DFT results

[r2SCAN+rVV10//PBE0-D3(BJ)] the gas-phase reaction AlH2(CH2CHCH2) → AlH + CH3CHCH2 (remark: the same calculation in ωB97M-V missed its lab check on main-group barriers; the saddle lies below the separated products): activation enthalpy ΔH‡ at 298 K, one step = 109.6 kJ/mol
[ωB97M(2)//PBE0-D3(BJ)] the gas-phase reaction TeHEt → TeH2 + C2H4 (remark: not checked against measurements): ΔH‡_298K for a single step = 226.8 kJ/mol
[PBE0-D3(BJ)] the gas-phase reaction CH3CH(OH)CH2NCH2 → CH2CHCH2NCH2 + H2O (remark: the same calculation in ωB97M-V missed its lab check on main-group barriers): activation enthalpy ΔH‡ at 298 K, one step = 269.0 kJ/mol, ΔS‡(298 K, 1 bar), single step = 3 J/(mol K)
[PBE0-D3(BJ)] gas-phase reaction BiH2Et → BiH + C2H6 (remark: not checked against measurements; a structure keeps a stray imaginary mode; the products need a change of spin): ΔH‡_298K for a single step = 142.3 kJ/mol, one-step activation entropy at 298 K and 1 bar = 8 J/(mol K)
[r2SCAN-D4//PBE0-D3(BJ)] the gas-phase reaction ZrCp(OiPr)3 → ZrCpH(OiPr)2 + Me2CO (remark: not checked against measurements; the saddle lies below the separated products): ΔH‡_298K for a single step = 187.4 kJ/mol
[optB88-vdW//PBE0-D3(BJ)] gas-phase reaction CH3CH(CH3)NHCCH → CH3CHCH2 + CHCNH2 (remark: the same calculation in ωB97M-V missed its lab check on main-group barriers): activation enthalpy ΔH‡ at 298 K, one step = 233.0 kJ/mol
[r2SCAN-D4//PBE0-D3(BJ)] gas-phase reaction W(OiPr)5 → WH(OiPr)4 + Me2CO (remark: not checked against measurements; the saddle lies below the separated products): ΔH‡_298K for a single step = 151.4 kJ/mol
[PW6B95-D3(BJ)//ωB97X-D3(BJ)] SiH2Cl2 + AlH3 → SiH3Cl + AlH2Cl (gas-phase ligand exchange) (remark: not checked against measurements): enthalpic barrier at 298 K from infinitely separated reactants along the singlet reaction path = -10.2 kJ/mol
[PW6B95-D3(BJ)//ωB97X-D3(BJ)] gas-phase exchange reaction of (TMEDA)NiCl2 with SiH2Cl2 yielding (TMEDA)NiHCl and SiHCl3, tmeda: tetramethylethylenediamine (remark: not checked against measurements; the saddle lies below the separated products): enthalpy of activation at 298 K (triplet pathway, from separated reactants) = 27.4 kJ/mol
[r2SCAN-D4//PBE0-D3(BJ)] gas-phase reaction MoF6 + H2O → MoF5(OH) + HF (remark: not checked against measurements; the barrier from the reactants' complex may be much higher): ΔH‡ (298 K), one step, relative to separated reactants = 48.1 kJ/mol
[CCSD(T)//PBE0-D3(BJ)] gas-phase reaction Rh(EtCp)(C2H4)2 + H2 → RhH(C2H4)2 + EtCpH (remark: not checked against measurements; the saddle lies below the separated products; oxidative addition wasn't searched): ΔH‡ (298 K), one step, relative to separated reactants = 180.2 kJ/mol
[ωB97M-V//PBE0-D3(BJ)] gas-phase reaction TeHF → Te + HF (remark: not checked against measurements; spin-contaminated; the products need a change of spin): ΔH‡_298K for a single step = 186.3 kJ/mol, Gibbs free energy of activation at 298 K and 1 bar (one step) = 186 kJ/mol, Gibbs free energy of activation at 500 K and 1 bar (one step) = 186 kJ/mol, Gibbs free energy of activation at 700 K and 1 bar (one step) = 187 kJ/mol
[r2SCAN-D4//PBE0-D3(BJ)] gas-phase reaction SiCl3(NHEt) → SiHCl3 + HN=CHMe (remark: not checked against measurements): ΔH‡_298K for a single step = 278.6 kJ/mol
[r2SCAN-D4//PBE0-D3(BJ)] gas-phase reaction B(NEt2)3 + NH3 → B(NH2)(NEt2)2 + HNEt2 (remark: not checked against measurements; the barrier from the reactants' complex may be much higher): ΔH‡ (298 K), one step, relative to separated reactants = 112.2 kJ/mol
[ωB97M-V//PBE0-D3(BJ)] gas-phase reaction InMe2(OiPr) + H2O → InMe2(OH) + iPrOH (remark: not checked against measurements; the saddle lies below the separated products; the reactants first form a complex; the barrier from the reactants' complex may be much higher): ΔH‡ (298 K), one step, relative to separated reactants = -57.5 kJ/mol, Gibbs free energy of activation at 298 K and 1 bar (one step, relative to separated reactants) = -9 kJ/mol, Gibbs free energy of activation at 500 K and 1 bar (one step, relative to separated reactants) = 24 kJ/mol, Gibbs free energy of activation at 700 K and 1 bar (one step, relative to separated reactants) = 57 kJ/mol
[r2SCAN-D4//PBE0-D3(BJ)] gas-phase reaction ZnHCl → Zn + HCl (remark: not checked against measurements; the program warned about an electronic state): ΔH‡_298K for a single step = 268.9 kJ/mol
[PBE0-D3(BJ)//ωB97X-D3(BJ)] protolytic elimination of HCl from HfCl4 + HI to form HfCl3I in the gas phase (remark: the same calculation in ωB97M-V missed its lab check on activation energies): enthalpic barrier at 298 K from infinitely separated reactants along the singlet reaction path = 21.5 kJ/mol
[r2SCAN-D4//ωB97X-D3(BJ)] homogeneous gas-phase silylation step SiH(CH3)3 + Si2H6 → CH3SiH(CH3)SiH3 + SiH3CH3 (remark: not checked against measurements): enthalpic barrier at 298 K from infinitely separated reactants along the singlet reaction path = 328.1 kJ/mol
[ωB97M-V//PBE0-D3(BJ)] gas-phase reaction Zn(OEt)2 + H2O → Zn(OH)(OEt) + EtOH (remark: not checked against measurements; the saddle lies below the separated products; the reactants first form a complex; the barrier from the reactants' complex may be much higher): ΔH‡ (298 K), one step, relative to separated reactants = -23.4 kJ/mol, Gibbs free energy of activation at 298 K and 1 bar (one step, relative to separated reactants) = 23 kJ/mol, Gibbs free energy of activation at 500 K and 1 bar (one step, relative to separated reactants) = 55 kJ/mol, Gibbs free energy of activation at 700 K and 1 bar (one step, relative to separated reactants) = 86 kJ/mol
[r2SCAN-D4//ωB97X-D3(BJ)] gas-phase abstraction MoH2Cp2 + O → MoHCp2 + OH (remark: the same calculation in ωB97M-V missed its lab check on activation energies; the saddle lies below the separated products): enthalpy of activation at 298 K (triplet pathway, from separated reactants) = -167.2 kJ/mol
[r2SCAN-D4//PBE0-D3(BJ)] gas-phase reaction Rh(Me-amd)(cod) + NH3 → Rh(NH2)(cod) + HMe-amd, Me-amd: N,N'-dimethylacetamidinato, cod: 1,5-cyclooctadiene (remark: not checked against measurements; the saddle lies below the separated products; the reactants first form a complex; the barrier from the reactants' complex may be much higher): ΔH‡ (298 K), one step, relative to separated reactants = -13.1 kJ/mol
[PBE0-D3(BJ)//ωB97X-D3(BJ)] gas-phase ligand exchange Zn(CH3)2 + Zn(C2H5)2 → Zn(C2H5)(CH3) + Zn(C2H5)(CH3) (remark: not checked against measurements): enthalpic barrier at 298 K from infinitely separated reactants along the singlet reaction path = 9.9 kJ/mol
[ωB97M(2)//PBE0-D3(BJ)] gas-phase reaction GeH3(NiPr2) → GeH3(NHiPr) + propene (remark: not checked against measurements): ΔH‡_298K for a single step = 266.6 kJ/mol
[rev-vdW-DF2//PBE0-D3(BJ)] gas-phase reaction Hdmap → CH3N(CH3)CH2CHCH2 + H2O, Hdmap: 1-dimethylamino-2-propanol (remark: the same calculation in ωB97M-V missed its lab check on main-group barriers): activation enthalpy ΔH‡ at 298 K, one step = 239.9 kJ/mol
[CCSD(T)//PBE0-D3(BJ)] gas-phase reaction AlH2Et → AlH + C2H6 (remark: not checked against measurements): ΔH‡_298K for a single step = 244.7 kJ/mol
[ωB97M(2)//PBE0-D3(BJ)] gas-phase reaction Ru(EtCp)Et(CO)2 + H2 → Ru(EtCp)H(CO)2 + C2H6 (remark: not checked against measurements; oxidative addition wasn't searched): ΔH‡ (298 K), one step, relative to separated reactants = 206.5 kJ/mol
[CCSD(T)//PBE0-D3(BJ)] gas-phase reaction SeH(NEtMe) → SeH(NHMe) + C2H4 (remark: not checked against measurements): ΔH‡_298K for a single step = 267.7 kJ/mol
[ωB97M-V//PBE0-D3(BJ)] gas-phase reaction GaEt3 + NH3 → GaEt2(NH2) + C2H6 (remark: not checked against measurements; the barrier from the reactants' complex may be much higher): ΔH‡ (298 K), one step, relative to separated reactants = 68.3 kJ/mol, Gibbs free energy of activation at 298 K and 1 bar (one step, relative to separated reactants) = 113 kJ/mol, Gibbs free energy of activation at 500 K and 1 bar (one step, relative to separated reactants) = 143 kJ/mol, Gibbs free energy of activation at 700 K and 1 bar (one step, relative to separated reactants) = 172 kJ/mol
[r2SCAN-D4//PBE0-D3(BJ)] gas-phase reaction TiCp2(OiPr)2 → TiCp2H(OiPr) + Me2CO (remark: not checked against measurements): ΔH‡_298K for a single step = 188.3 kJ/mol
[r2SCAN-D4//PBE0-D3(BJ)] gas-phase reaction Si(nBu)Cl3 → SiHCl3 + C4H8, C4H8: 1-butene (remark: not checked against measurements): ΔH‡_298K for a single step = 299.0 kJ/mol
[PBE0-D3(BJ)//ωB97X-D3(BJ)] homogeneous gas-phase silylation step AlH(CH3)2 + SiH2Cl2 → AlH(SiHCl2)(CH3) + CH4 (remark: not checked against measurements): enthalpic barrier at 298 K from infinitely separated reactants along the singlet reaction path = 98.4 kJ/mol
[ωB97M-V//PBE0-D3(BJ)] gas-phase reaction CH3C(CH2)OH → CH3CCH + H2O (remark: this method missed its lab check on main-group barriers): activation enthalpy ΔH‡ at 298 K, one step = 326.3 kJ/mol